Ho3GaTe2 [C2/m], temperature: 300 / r2SCAN+rVV10 / four-phonon contribution to the total scattering rate of heat-carrying phonons at 300 K (BTE, r2SCAN): 9.5 % / phonon mean free path at 50% cumulative lattice thermal conductivity at 300 K (BTE, r2SCAN): 36.6 nm
Ag2CdGeTe4 [#121], temperature: 300 / r²SCAN / four-phonon contribution to the total scattering rate of heat-carrying phonons at 300 K (BTE, r2SCAN): 28.2 % / phonon mean free path at 50% cumulative lattice thermal conductivity at 300 K (BTE, r2SCAN): 35.1 nm
Y2CTe [#166], temperature: 300 / r²SCAN / four-phonon contribution to the total scattering rate of heat-carrying phonons at 300 K (BTE, r2SCAN): 7.0 % / phonon mean free path at 50% cumulative lattice thermal conductivity at 300 K (BTE, r2SCAN): 16.3 nm
Zn3MnS4 [#121], temperature: 300 / r2SCAN+rVV10 / four-phonon contribution to the total scattering rate of heat-carrying phonons at 300 K (BTE, r2SCAN): 23.2 % / phonon mean free path at 50% cumulative lattice thermal conductivity at 300 K (BTE, r2SCAN): 280.3 nm
Si2Te [#63] / r2SCAN+D4 / four-phonon contribution to the total scattering rate of heat-carrying phonons at 300 K (BTE, r2SCAN): 9.9 % / phonon mean free path at 50% cumulative lattice thermal conductivity at 300 K (BTE, r2SCAN): 39.7 nm
SrCaYRuO6 [#4], temperature: 300 / r²SCAN / four-phonon contribution to the total scattering rate of heat-carrying phonons at 300 K (BTE, r2SCAN): 10.0 % / phonon mean free path at 50% cumulative lattice thermal conductivity at 300 K (BTE, r2SCAN): 35.3 nm
La4Rh2Br3 [P-3m1] / r2SCAN+D4 / four-phonon contribution to the total scattering rate of heat-carrying phonons at 300 K (BTE, r2SCAN): 9.9 % / phonon mean free path at 50% cumulative lattice thermal conductivity at 300 K (BTE, r2SCAN): 9.9 nm
FeTaO4 [#13], temperature: 300 / r²SCAN / four-phonon contribution to the total scattering rate of heat-carrying phonons at 300 K (BTE, r2SCAN): 4.3 % / phonon mean free path at 50% cumulative lattice thermal conductivity at 300 K (BTE, r2SCAN): 40.5 nm
MnSnO4 [I41md], temperature: 300 / r²SCAN / four-phonon contribution to the total scattering rate of heat-carrying phonons at 300 K (BTE, r2SCAN): 2.9 % / phonon mean free path at 50% cumulative lattice thermal conductivity at 300 K (BTE, r2SCAN): 65.5 nm
Na10CaSn12 [#217] / r2SCAN+rVV10 / four-phonon contribution to the total scattering rate of heat-carrying phonons at 300 K (BTE, r2SCAN): 13.4 %
Li5ScO4 [#61], temperature: 300 / r²SCAN / four-phonon contribution to the total scattering rate of heat-carrying phonons at 300 K (BTE, r2SCAN): 4.9 % / phonon mean free path at 50% cumulative lattice thermal conductivity at 300 K (BTE, r2SCAN): 21.0 nm
Hf4PdC3 [#194], temperature: 300, grain: 20 / r2SCAN+rVV10 / four-phonon contribution to the total scattering rate of heat-carrying phonons at 300 K (BTE, r2SCAN): 5.5 % / phonon mean free path at 50% cumulative lattice thermal conductivity at 300 K (BTE, r2SCAN): 22.0 nm
La2RhBr2 [#164], temperature: 300 / r2SCAN+D4 / four-phonon contribution to the total scattering rate of heat-carrying phonons at 300 K (BTE, r2SCAN): 9.2 % / phonon mean free path at 50% cumulative lattice thermal conductivity at 300 K (BTE, r2SCAN): 12.0 nm
La3Ga5O12 [Ia-3d] / r²SCAN / four-phonon contribution to the total scattering rate of heat-carrying phonons at 300 K (BTE, r2SCAN): 3.0 %